DFT results

With rev-vdW-DF2//r²SCAN+rVV10, we obtain for Zr(NMe2)4 adsorbed on Ge(100)-(2×1), with one Cl on each dimer atom (intact molecule, surface coverage 0.78 nm^-2) (remark: not checked against measurements; the gap nearly closes, so it's sensitive to the cell and method; at best metastable, as a reacted form is lower in r2SCAN+rVV10) an energy of adsorption, negative when adsorption is favorable of -0.64 eV.
With PBEsol ΔSCF on r²SCAN+rVV10 geometries, we obtain for an O atom (in ClMoO2; bonded to Mo; one of 2 alike) of the adsorbed product of the step Si-H* + MoO2Cl2 → Si-MoO2Cl* + HCl on H–Si(111) (one Si–H bond per top-layer atom) (surface coverage 0.87 nm⁻²) (remark: not checked against measurements; the product may have lower forms; less sure, as electrons probably drifted into a level that the hole pulls down) an O 1s XPS chemical shift referenced to the O atom bonded to Mo in the free MoO2Cl2 molecule of -3.05 eV.
Calculations on the reaction AsH3(g) → AsH2* + H* (dissociative adsorption) at the two atoms of one dimer (bare Ge and bare Ge) on clean Si(001)-(2×1) (surface cell area 2.36 nm²) with rev-vdW-DF2//r²SCAN+rVV10 (remark: r2SCAN+rVV10 missed its lab check on barriers; the adsorbed state is at another site) yield an activation energy from the adsorbed state of 0.83 eV.
Calculations on t-phase ZrO2 (P42/nmc) with 3.12% Ca (cation-site basis) and 1.56% compensating O vacancies (O-site basis) (+1% biaxial strain relative to the polar phase's (001) plane, lowest-energy orientation for this phase, one Zr31CaO63 SQS cell) with r²SCAN+rVV10 (remark: not checked against measurements) yield an ε∞ (mean) of 4.99.